Task: estimate the DFT-PBE result for SnAl2 (#139) (on the lattice of GaAl2) (remark: doubtful).
Answer: mean Fermi velocity 12.58 10⁵ m/s

Q: What does DFT (LDA) give for Ca2AlSb (#38) (remark: without LO-TO splitting)?
A: The top optical phonon is 259 cm-1.